IrPdCuGa in F-43m, (110) surface, 4.2 Å film; optB88-vdW; vacuum work function 5.17 eV
BaPtZn in P$\bar{6}$m2, (11$\bar{2}$0) slab, 8.8 Å slab; HSE06; vacuum work function 2.68 eV
Ag$_{2}$CrBr$_{6}$ in R$\bar{3}$, atomically thin sheet, 2L; optB88-vdW (remark: doubtful); vacuum work function 6.36 eV
Ti$_{2}$VSn in P4/mmm, (110) slab, 4.7 Å slab; PBEsol; vacuum work function 4.57 eV
YPd$_{2}$Sb, (11$\bar{2}$0)-oriented film, around 11 Å in thickness, indices relative to the ordered structure's axes; SG4; vacuum work function 3.98 eV
InTeS$_{2}$ in R$\bar{3}$m, (10$\bar{1}$0) slab, 6.5 Å slab; r2SCAN; vacuum work function 5.24 eV
Ti6C3O2 in C2/m, (110) surface, 13.0 Å film; TM; vacuum work function 3.33 eV
Mg4Pd2Ag3 in P-3m1, (10-10) surface, 15.6 Å film; PBEsol; vacuum work function 4.11 eV
dihafnium silicide, (100)-oriented film, ~10 Å thick, outermost Hf replaced by Nb; vdW-DF3-opt2; vacuum work function 3.92 eV
ZrTaC$_{2}$ in C2/m, (010) slab, 8.0 Å slab; BLYP; vacuum work function 2.94 eV
Hf$_{2}$C in R$\bar{3}$m, (11$\bar{2}$0) slab, 4.9 Å slab; r2SCAN; vacuum work function 3.35 eV
HfZrCoAs in P2$_{1}$/m, (001) slab, 14.0 Å slab; HSE06; vacuum work function 2.53 eV
half-Heusler NiMnSb, (110) slab, 4.1 Å slab; PBEsol; vacuum work function 4.45 eV
La$_{3}$IrNi$_{2}$Zn$_{3}$ in P$\bar{6}$2m, (10$\bar{1}$0) slab, 6.2 Å slab; vdW-DF-cx; vacuum work function 2.03 eV
La3RhNi2Sn3, (10-10) film, about 13 Å thick (on the ordered crystal's own axes); PBEsol; vacuum work function 2.79 eV
ScIrCoSn in F$\bar{4}$3m, (110) slab, 4.4 Å slab; r2SCAN; vacuum work function 3.61 eV
CaPtP in P$\bar{6}$m2, (11$\bar{2}$0) slab, 4.0 Å slab; r²SCAN+D3(BJ)+SOC; vacuum work function 3.97 eV
Hf$_{3}$N$_{2}$ in R$\bar{3}$c, (10$\bar{1}$1) slab, 4.6 Å slab; r2SCAN; vacuum work function 3.08 eV
Ca$_{2}$Al$_{3}$ in Fdd2, (100) slab, 10.1 Å slab; TASK; vacuum work function 2.76 eV
Pd$_{5}$Ag in P4/mmm, (101) slab, 10.7 Å slab; r2SCAN; vacuum work function 4.78 eV
ScCu2Si in Cmcm, (001) surface, 12.6 Å film; HISS; vacuum work function 3.87 eV
CrIr in P4/mmm, (110) slab, 13.1 Å slab; TASK (remark: doubtful: the run may have ended in a false, metastable or unconverged electronic or spin state); vacuum work function 4.46 eV
AgCu$_{3}$Ni$_{2}$Sn$_{2}$ in R$\bar{3}$m, (11$\bar{2}$0) slab, 8.6 Å slab; PBEsol; vacuum work function 4.58 eV
La$_{4}$HfAs$_{5}$ in I4, (100) slab, 14.1 Å slab; HISS; vacuum work function 3.24 eV